| crystal | symmetry | theory | conduction-band effective mass along c [mₑ] |
|---|---|---|---|
| Cs2PaF7 | C2/c | DFT (r2SCAN) | 18 |